Calculations on N/β-Si3N4(0001) (single adatom, clean surface) with r2SCAN+rVV10 (remark: a lower site may have been missed; the surface is metastable, as it has a lower form) yield a distance to the nearest Si atom (at the easiest hop's saddle) of 1.81 Å, a height above the clean surface's outermost atom (at the easiest hop's saddle) of 0.90 Å, a Bader charge (at the easiest hop's saddle) of -0.73 e and a magnitude of its Hirshfeld spin moment (at the easiest hop's saddle) of 1.36 μB.